Calculated properties

r2SCAN+rVV10 gives a shorted capacitor of polar (Pca21) Hf0.5Zr0.5O2 (001) between Mo(110) electrodes (8 cation planes thick, ordered alloy, bcc Mo strained to fit the film, abrupt single-domain model, polarization counted from cubic fluorite, with Zr in place of all the outermost cations at its top interface, polarized away from the top interface) (remark: not checked against measurements) an out-of-plane zero-field polarization of the structure in the film's middle (counted from cubic fluorite) of 51.6 μC/cm², an electric displacement field in the film's middle of 50.8 μC/cm², an out-of-plane strain in the film's middle (relative to the bulk at the same in-plane lattice) of 0.0 % and a mean out-of-plane polar cation-anion offset in the bulk of 0.29 Å.